With rev-vdW-DF2, we obtain for the reaction Ni(dmap)2* → Ni(CH3N(CH3)CH2C(CH3)O)(dmap)* + H* on Ni/Si-terminated NiSi(111) precovered with 1.3 dmap per nm² (1.54 nm² cell, dmap: 1-dimethylamino-2-propoxide) (remark: this method missed its lab check on clean surfaces' barriers; the barrier may be far too high, as the path may not begin at the reactant's lowest pose; the clean surface was searched harder than the layer) a ΔE<sub>TS</sub> relative to the clean surface (gas-phase reference for both) of 0.70 eV.
Calculations on Co<sub>i</sub> in zinc-blende Si<sub>0.5</sub>Ge<sub>0.5</sub> in No. 216 (an ordered alloy, charge 0, spin 3/2, about Td symmetry, nucleus: Si with 4 Ge at 2.40 Å, 9.9 Å from the atom with the most spin, mean of 12 alike) with hybrid DFT (HSE06) yield an atomic spin population (Voronoi partitioning) of 0.006 electrons and a p-orbital spin population in the atom's PAW sphere of 0.001 electrons.
With DD-PBE0 on HSE06 geometries, we obtain for a Ti<sub>Al</sub>-Hf<sub>Al</sub> pair in aluminium nitride (AlN) (charge -1, spin 3/2, about C1 symmetry, nucleus: Al with 4 N at 1.85 to 1.92 Å, 2.93 Å from the atom with the most spin) (remark: the ground state is unsure; the isotropic part lacks core polarization) an a<sub>iso</sub>(²⁷Al) of 1.08 MHz and a ²⁷Al anisotropic hyperfine constant b (A∥ = a + 2b) of 2.32 MHz.
With RPBE//rev-vdW-DF2, we obtain for SiI<sub>3</sub>N(C(CH<sub>3</sub>)(NCH(CH<sub>3</sub>)<sub>2</sub>))(CH(CH<sub>3</sub>)<sub>2</sub>)* → iPr-amd* + SiI<sub>3</sub>* on the Co/Si-terminated CoSi<sub>2</sub>(110) surface (iPr-amd: N,N'-diisopropylacetamidinate) (remark: not checked against measurements; a lower, chelated state may have been missed) a reaction energy relative to isolated adsorbed species, without coadsorbate interactions of -1.50 eV.
Calculations on an O atom (bonded to 3 In at 1.99 to 2.13 Å) in In<sub>2</sub>O<sub>3</sub> (amorphous) (defect-free, quenched sample 5) with r²SCAN with semicore states (remark: such values missed their lab check; a learned potential made the glass) yield a nuclear quadrupole coupling constant C_Q of ¹⁷O of 3.66 MHz.
With DFT-PBEsol, we obtain for the band of the bend of CH bonded to C and Si (the lower in wavenumber of 2 such; one mode per cell) at the reacting site after the step C2H2(g) → C2H2* (at the two atoms of one dimer (bare Si and bare Si)) on Si(001)-(2×1) surface terminated with hydrogen except at the reaction site (2.4 nm² cell) (remark: not checked against measurements; the product may have lower forms; rough, from few k-points) an integrated IR absorption intensity per cell, summed over both in-plane polarisations of 540 km/mol.
With DFT (r2SCAN), we obtain for heavily tellurium-doped AlSb (F-43m, 1.1×10²¹ dopant atoms/cm³ on 6.25% of the antimony sites) (periodic array of neutral dopants, at the undoped r2SCAN+rVV10 lattice, site symmetry -43m) (remark: not checked against measurements) a mean radius R<sub>1</sub> of the first coordination shell of Te of 2.751 angstrom, a Te off-center displacement of 0.00 angstrom and a mean nearest-neighbour distance at the substitution site in the pristine host of 2.667 angstrom.
With rev-vdW-DF2, we obtain for the band of the bend of OH bonded to Ga and In (mixed with the bend of OH bonded to two Zn; the 3rd highest in wavenumber of 4 such; one mode per cell) at the reacting site before the step O-H* + WF6 → O-WF5* + HF on amorphous InGaZnO<sub>4</sub> with a surface OH density of 6.9 nm⁻² (1.2 nm² cell) (remark: such values missed their lab check in r2SCAN+rVV10; one small patch, and a learned potential made the glass) a harmonic frequency of 797 cm^-1.
With DFT (r2SCAN), we obtain for the H-decorated V_O near the interface between the (001) face of monoclinic HfO<sub>2</sub> and amorphous SiO<sub>2</sub> (1.5 Å into the monoclinic HfO2 from interface 1) (remark: one site in one model; a metastable level in HSE06; the same calculation in HSE06 missed its lab check) a Fermi level above the monoclinic HfO<sub>2</sub> VBM at which charge states +1 and 0 have equal formation energy of 3.96 eV.
Calculations on the band of the Sn-O stretch of OH bonded to Sn (the lower in wavenumber of 2 such; one mode per cell) at the reacting site before the step Sn-O-H* + HfCl4 → Sn-O-HfCl3* + HCl (earlier: SnCl4 binds at O-H and loses Cl as HCl, then H2O replaces the grafted group's Cl with OH, releasing HCl (three times)) on SiO<sub>2</sub>(101) (α-cristobalite, 4.9 single silanols/nm²) (1.6 nm² cell) with rev-vdW-DF2 (remark: such values missed their lab check in r2SCAN+rVV10) yield a harmonic frequency of 521 cm^-1.
With HSE06//r²SCAN+rVV10, we obtain for the removal of one surface atom as SrBr2(g) on initially bare tetragonal SrTiO3(001), SrO-ended, after replacing 0.8 O per nm² by 2 Br each (1.21 nm² cell) (remark: not checked against measurements; an upper bound) a lowest-energy removal cost among the sites examined, any ligands taken off the surface of 5.20 eV.
Calculations on the fcc Cu Σ19(331)[1-10] STGB containing a solute Bi atom (substituting for Cu 3.3 Å from the boundary plane, one solute atom per 1.11 nm²) with DFT (r2SCAN) (remark: this method missed its lab check) yield a segregation energy from substitutional solution in bulk copper (negative when the solute is bound) of -0.29 eV.
With r²SCAN+rVV10, we obtain for a surface Hf atom (bonded to 6 O, and to Cl of the adsorbate; 1.5 Å below the adsorbate-free surface's top heavy atom) beside intact adsorbed GeCl4 on hydroxyl-covered monoclinic HfO<sub>2</sub>(-111) with OH densities of 2.3 nm⁻² (terminal) and 2.3 nm⁻² (bridging) (coverage 0.76 per nm²) (remark: at best metastable, as a reacted form is lower) a smallest bonded Hf–O distance of 2.03 angstrom, a longest Hf-O bond distance of 2.50 angstrom and a bond length between surface Hf and adsorbate Cl of 2.54 angstrom.
Calculations on a V<sub>Al</sub>-Mg<sub>Al</sub> pair in rhombohedral perovskite lanthanum aluminium oxide (charge -2, atom: O with 1 O at 1.49 Å and 3 La at 2.32 to 3.21 Å, 1.6 Å from the defect) with PBEsol ΔSCF on r²SCAN geometries (remark: such values missed their lab check) yield a ΔBE(O 1s) vs. defect-free bulk of 1.43 eV.
Calculations on Be<sub>Ga</sub> in beta-gallium sesquioxide (on the Ga site with 4 O neighbours at a mean 1.84 Å, net spin 2 μB at charge +1 and 1 μB at charge 0) with hybrid DFT (HSE06) (remark: the same atoms are lower as another defect; the host also self-traps holes; such energies were too low in their lab check) yield an E<sub>abs</sub> for hole photoemission to the valence band from q = +1 (vertical) of 1.87 eV.
Calculations on a single Na adatom on Al(100) with r²SCAN+rVV10 (remark: this method missed its lab check on barriers) yield an E<sub>d</sub> (hopping, easiest direction) of 0.139 eV.
With one-shot HSE06 on r²SCAN+rVV10 orbitals and geometries, we obtain for a substrate-free cubic CeO<sub>2</sub> film (Fm-3m fluorite phase, (111) orientation, 5 cation layers) (with 3 NH3 taken up on each face per 51 Å² cell) (remark: not checked against measurements; some molecules are loosely bound and turn easily; sensitive to the arrangement of H) a change in ionization potential relative to the bare film (from the bulk VBM, averaged over both surfaces) of -1.43 eV.
Calculations on an ordered monolayer of the phosphonic acid C11H25O4P (R-PO(OH)2 → RPO3H* + ½ H2, R = 11-hydroxyundecyl) on pristine (110) face of NiAl with BEEF-vdW on rev-vdW-DF2 geometries (remark: this kind of calculation missed its lab check) yield a preferred areal density based on per-molecule energy (3.46 versus 4.33) of 4.33 molecules/nm².
Calculations on an isolated 1.83 nm thick (100) slab of tantalum monophosphide (TaP) in No. 109 (11 atomic layers, 300 K, current along [001]) with DFT (r2SCAN) (remark: not checked against measurements; magnetic here, unlike the bulk, perhaps spuriously; functionals differ widely on its moments; very sensitive to the Fermi level) yield a ballistic conductance per unit width for a Fermi level shift of -0.2 eV of 1.95 G₀/nm, a ballistic conductance per unit width for a Fermi level shift of -0.1 eV of 2.44 G₀/nm, a ballistic conductance per unit width for a Fermi level shift of +0.1 eV of 1.60 G₀/nm and a ballistic conductance per unit width for a Fermi level shift of +0.2 eV of 2.33 G₀/nm.
Calculations on a substrate-free Hf<sub>0.5</sub>Zr<sub>0.5</sub>O<sub>2</sub> film with a thickness of 6 cation layers, cut parallel to the (100) plane of the polar Pca21 crystal (polar axis c, Hf and Zr in alternate planes, 1×2 cell, bare, doped with 2 Sm for Hf and 1 O vacancy per 51 Å² cell, dopants in the outermost cation layer at the face with the lower vacuum level before doping) with r²SCAN on r²SCAN+rVV10 geometries (remark: not checked against measurements; the doped film is only metastable) yield a solution energy of Sm taking up bixbyite Sm<sub>2</sub>O<sub>3</sub> and giving off monoclinic HfO<sub>2</sub> of 0.033 eV per Sm and a change in vacuum level difference upon doping (initially higher-E<sub>vac</sub> face minus initially lower-E<sub>vac</sub> face) of 1.36 eV.
With hybrid DFT (HSE06), we obtain for Au<sub>Sn</sub> in rutile tin(IV) oxide in No. 136 (net spin 1 μB at charge 0 and 2 μB at charge -1) (remark: the spin is unsure) a mass-weighted atomic displacement between the relaxed 0 and -1 charge states of 1.78 amu^½ Å and a largest single-atom relaxation between charge states 0 and -1 of 0.14 angstrom.
Calculations on a S<sub>C</sub>-Mg<sub>Si</sub> pair in 4H-carborundum in No. 186 (4H polytype, charge 0, C3v symmetry, local vibrational mode: the highest of 3, mostly of atoms other than the defect's Mg, 2-fold degenerate) with RPBE at r²SCAN's lattice (remark: may lie within the host's longitudinal optical band) yield a harmonic vibrational frequency of 970 cm^-1.
Calculations on a H<sub>i</sub>-V<sub>O</sub> pair in ordered Hf<sub>0.5</sub>Zr<sub>0.5</sub>O<sub>2</sub> in No. 7 (on the O site with 2 Hf + 2 Zr neighbours at a mean 2.19 Å, net spin 1 μB at charge 0 and 0 μB at charge -1, in a metastable form at charge 0) with DFT (r2SCAN) (remark: one charge is never the lowest (negative U); the host also self-traps holes; such energies were too low in their lab check) yield an E<sub>em</sub> for hole capture at q = -1 (vertical, if radiative) of 3.01 eV.
With DD-PBE0 on r²SCAN geometries, we obtain for Rh interstitial in a-GeSe (charge +3, Fermi level at mid-gap, mean over cells' lowest sites) (remark: not checked against measurements; a learned potential made the glass) a solution energy relative to a free rhodium atom of -5.24 eV.
Calculations on a single Zn atom adsorbed at an A-type, square-microfaceted step of Rh(111) with transition-state theory on r²SCAN+rVV10 with PBEsol's prefactor (remark: this method missed its lab check on barriers; the slab's magnetism may be an artefact) yield a per-path rate constant for interlayer hopping down the step at 25 °C of 2.8e+07 s⁻¹, a per-path rate constant for interlayer hopping down the step at 100 °C of 2.6e+08 s⁻¹, a per-path rate constant for interlayer hopping down the step at 250 °C of 3.4e+09 s⁻¹ and a per-path rate constant for interlayer hopping down the step at 400 °C of 1.4e+10 s⁻¹.
Calculations on the band of the twist of CH2 bonded to two C (mixed with the rock of CH3 bonded to C; bend of CH bonded to two C and Ru; one mode per cell) at the reacting site after the step N-H* + Ru(EtCp)(dmpd) → N-Ru(EtCp)* + Hdmpd (dmpd = 2,4-dimethylpentadienyl) on (0001)-oriented β-Si<sub>3</sub>N<sub>4</sub> with 6.0 NH<sub>2</sub> and 6.0 NH surface species per nm² (1.5 nm² cell) with DFT-PBEsol (remark: not checked against measurements; the product may have lower forms) yield an absolute IR intensity A per cell (E-field perpendicular to the surface) of 1.1 km/mol.
Calculations on N,F-codoped polar orthorhombic HfO<sub>2</sub> (Pca2_1) with N on 3.12% and F on 3.12% of the anion sites (stress-free, Hf32O60N2F2 cell, uniform polarization reversal through the tetragonal structure) with HSE06 on r²SCAN+rVV10 geometries (remark: not checked against measurements; the tetragonal structure is distorted) yield an energy barrier for polarization reversal of 81.6 meV per formula unit.
Calculations on one N2 molecule in amorphous Si<sub>40</sub>O<sub>70</sub> cell representing SiOₓ at x = 1.75 (at one cell's bottleneck, in a ring of 8 Si and 8 O atoms, centred 2.34 Å from the nearest atom of the undisturbed glass, closest contact N to O 2.64 Å) with r²SCAN on r²SCAN+rVV10 geometries (remark: not checked against measurements; the glass is a bond-switching model) yield an energy barrier for permeation from the gas phase to the highest saddle point on the most favourable path through the glass of 0.53 eV and a migration energy E<sub>m</sub> (deepest site to the peak of the lowest-barrier path across the glass) of 0.63 eV.
With r²SCAN+rVV10, we obtain for a surface Ti atom (bonded to 6 O, and to O of the adsorbate; 1.4 Å below the adsorbate-free surface's top heavy atom) beside adsorbed atomic O on bare TiO<sub>2</sub> anatase (101) surface (coverage 0.86 per nm²) a smallest bonded Ti–O distance of 1.94 angstrom, a longest Ti-O bond distance of 2.08 angstrom and a bond length between surface Ti and adsorbate O of 2.02 angstrom.
With rev-vdW-DF2, we obtain for SiH<sub>2</sub>I<sub>2</sub>* → SiHI<sub>2</sub>* + H* on Cl-precovered, Si-terminated Mo<sub>3</sub>Si(110) (8.9 Cl/nm²) (1.35 nm² cell) (remark: this method missed its lab check on clean surfaces' barriers; it may split as it lands; the barrier may be too high, as the path starts above the reactants' lowest state; the surface itself rearranges; the layer rearranges into a higher form than its reference, and a lower one may exist) a transition-state energy relative to the adsorbed reactant of 2.46 eV.
With DFT (r2SCAN), we obtain for an O atom (bonded to 2 In and 2 Zn; 3.02 Å from the defect) at interstitial H (charge -1; as H on metal; nearest metals In at 1.8 Å, In at 1.9 Å, In at 2.1 Å, Zn at 3.1 Å and In at 3.4 Å) in amorphous In-Zn-O with In:Zn = 5:1 (remark: such values missed their lab check; a learned potential made the glass; the structure isn't a minimum in HSE06; usually not the lowest form at this charge) a nuclear quadrupole coupling constant C_Q of ¹⁷O of -1.94 MHz and an EFG asymmetry parameter η of 0.40.
With r²SCAN+rVV10, we obtain for a short-circuited RuO<sub>2</sub>(100)/HfO<sub>2</sub>(001)/RuO<sub>2</sub>(100) capacitor with a polar Pca2_1 film and O-terminated electrodes (8 cation planes thick, rutile RuO2 strained to fit the film, abrupt single-domain model, polarization counted from cubic fluorite, polarized from bottom to top, with one O moved from the film's outermost layer into the electrode at the bottom interface, one per 79 Å², neutral cell, planes counted from the interface that the polarization points away from) (remark: not checked against measurements; an electrode reconstructed) a ΔE<sub>band</sub> relative to E<sub>F</sub> at cation plane no. 7 (defective − defect-free) of -0.13 eV and a ΔE<sub>band</sub> relative to E<sub>F</sub> at cation plane no. 8 (defective − defect-free) of -0.05 eV.